DFT results

Q: What does r2SCAN+D3(BJ) give for C₆H₄BrNO (space group No. 4) (at a pressure of 3 GPa)?
A: The softest optical mode frequency at q = 0 (negative if unstable) is 59.02 cm⁻¹.